Simulation summary

orthorhombic YMn2PN [Cmcm], (100) slab, 5.4 Å thin film
functional: HSE06
electronic DOS in a window of about ±0.2 eV centered on the Fermi energy: 0.401 states/eV per atom
spin polarization near the Fermi level: 8.84 %
max. atomic spin moment ms: 3.545 Bohr magnetons

rhombohedral Ti6Ni7 [R-3m], (10-11) slab, 12.1 Å thin film
functional: r2SCAN
electronic DOS in a window of about ±0.2 eV centered on the Fermi energy: 1.198 states/eV per atom

monoclinic AgZn4 [C2/m], (001) slab, 11.6 Å thin film
functional: HSE06
electronic DOS in a window of about ±0.2 eV centered on the Fermi energy: 0.208 states/eV per atom

tetragonal SrScPd2Al [I-4m2], (100) slab, 4.3 Å thin film
functional: PBEsol
electronic DOS in a window of about ±0.2 eV centered on the Fermi energy: 0.825 states/eV per atom

BaSrMgIn [F-43m]
functional: EV93
electronic DOS in a window of about ±0.2 eV centered on the Fermi energy: 0.840 states/eV per atom
mean magnitude of the group velocity on the Fermi surface: 3.903 10⁵ m/s

tetragonal Ta5W4Pd [P4/mmm], (101) slab, 12.7 Å thin film
functional: r2SCAN
electronic DOS in a window of about ±0.2 eV centered on the Fermi energy: 0.757 states/eV per atom

tetragonal CaRuCoSi2 [I-4m2], (100) slab, 12.0 Å thin film
functional: HSEsol
electronic DOS in a window of about ±0.2 eV centered on the Fermi energy: 0.379 states/eV per atom

orthorhombic SrMg5In2 [Immm], (010) slab, 13.0 Å thin film
functional: HSE06
electronic DOS in a window of about ±0.2 eV centered on the Fermi energy: 0.417 states/eV per atom